mBEEF run on Al5P2Sb3 in I-4m2, (100) surface, 8.3 Å film finished: EA = 4.23 eV
N12 run on trigonal Sr2Ag2PBi in P3m1, (11-20) surface, thickness t = 9.3 Å finished: EA = 2.83 eV
HSE12s run on hexagonal KCuTe (potassium copper telluride) in P6_3/mmc, (11-20) surface, thickness t = 8.8 Å finished: EA = 2.19 eV
HLE17 run on monoclinic SrTcO3 (strontium technetium oxide) in C2/m, (1 0 0) surface, thickness t = 12.2 Å finished: EA = 4.36 eV
HSE06+D3(BJ) run on monoclinic WMo4S5Se5 in Cm, two-dimensional crystal, number of layers: 2 (remark: doubtful) finished: EA = 4.17 eV
r2SCAN run on monoclinic NaAlSe2 (sodium aluminum selenide) in C2/m, (0 0 1) surface, thickness t = 11.3 Å finished: EA = 3.30 eV
sX-LDA run on Cs3Rb2I5 (cesium rubidium iodide), (100) surface slab, slab thickness ca. 8 Å, Miller indices {211} in the underlying cubic lattice, K substitution at the outermost Cs positions finished: EA = 2.40 eV
LDA run on rhombohedral In2Ga3AsSb4 in R3m, (11-20) surface, thickness t = 4.4 Å finished: EA = 3.86 eV